First-principles data

Compound  Space group  Case  Functional  Calculated electronic band gap [eV]
K2H2TeS  Cm, No. 8  -  r²SCAN  1.07
NaAgSe  Cmme, No. 67  same cell size and shape as NaAgS  HSE  2.94
Li2TeI3Br3  Cm, No. 8  -  DFT-LDA  1.72
CsMg4Sb3  P4/mmm, No. 123  under an applied pressure of 2 GPa  rSCAN  1.09